First-principles data

## gas-phase reaction ScCp2(NH2) → ScCp2 + NH2
PBE0-D3(BJ) results
d(Sc-N) to the leaving ligand in the reactant: 2.002 angstrom
total Wiberg-Mayer bond order to the leaving ligand: 0.98
relaxed stretching force constant of the bond being broken: 258 N/m
net Bader charge on the leaving group in the reactant: -0.64 e
electronic bond dissociation energy without fragment relaxation: 412 kJ/mol

## hydroxylated wurtzite ZnO(0001) with 5.6 bridging OH/nm², reaction O-GaEt2* + H2O → O-GaEt(OH)* + C2H6 (co-reactant's ligand exchange; following O-H* + GaEt3 → O-GaEt2* + C2H6; the grafted Ga is bonded to one O and one OH of the surface), periodic surface cell, 1.08 nm²
r2SCAN+rVV10 results
remark: the polar slab has an unscreened field
length of the newly formed Ga-O bond in the product: 1.90 angstrom
length of the newly formed H-O bond in the product: 0.97 angstrom

## atomic O adsorbed on Ru(10-15) precovered with 5.9 O per nm², 1.69 nm² cell
rev-vdW-DF2 results
remark: the search may have missed a lower arrangement of the layer
q_ads (Bader): -0.80 e
ΔΦ (after minus before adsorption): 0.06 eV
ω_max of the adsorbate (harmonic): 513 1/cm

## tetragonal Al2Cu (I4/mcm, no. 140), V_Cu–C complex, C coordinated by 5 Al
PBEsol on rescaled r2SCAN geometries results
remark: not checked against measurements
binding energy Eb between the vacancy and the C interstitial (zero-point vibrations omitted, positive if binding is favourable): 0.38 eV
C–vacancy binding energy (relative to interstitial C, positive for attraction, with r2SCAN ZPE correction): 0.38 eV

## amorphous In-Ga oxide (In:Ga = 3:1), Ga atom (neighbours O at 1.81, 1.83 and 1.92 Å; H at 1.60 Å; nearest metal Ga at 3.06 Å; 1.6 Å from the defect) at an O vacancy holding two H (charge +2; as one H on metal and a hydroxyl; the missing O was bonded to 2 In and 2 Ga; nearest metals Ga at 2.0 Å, In at 2.2 Å, Ga at 2.2 Å, In at 2.7 Å and Ga at 3.4 Å)
DFT-r2SCAN results
remark: such values missed their lab check; a learned potential made the glass
gallium-71 quadrupolar coupling C_Q: 19.6 MHz
quadrupolar asymmetry parameter ηQ: 0.38

## an O vacancy holding two H in amorphous In-Ga oxide (In:Ga = 1:1), mean over sites
HSE06 + transition-state theory with r2SCAN prefactors results
remark: a learned potential made the glass; not checked against measurements
log10 rate constant (s⁻¹) at 100 °C for M–H → M′–H transfer over the lowest barrier, q = 0: -4.9
log10 rate constant (s⁻¹) at 250 °C for M–H → M′–H transfer over the lowest barrier, q = 0: 0.3
log10 rate constant (s⁻¹) at 400 °C for M–H → M′–H transfer over the lowest barrier, q = 0: 3.1

## clean monoclinic HfO2(001) surface, etch step CF3I(g) → CF3 (on 1 O) + I (on 2 Hf) (CF3I breaking its C-I bond), 1.06 nm^2 surface supercell
RPBE//r2SCAN+rVV10 results
remark: not checked against measurements; the surface is metastable, as it has a lower form
energy barrier from the adsorbed state: 1.90 eV
saddle-point energy relative to the separated reactants: 2.08 eV
reverse activation barrier, Ea,rev: 3.51 eV
overall barrier (largest rise from any state to a later one): 2.08 eV

## B-Ta2O5 (C2/c, no. 15), W(Ta)
DD-RSH-CAM results
luminescence band width at 300 K for capture of a hole by the defect with charge 0: 0.77 eV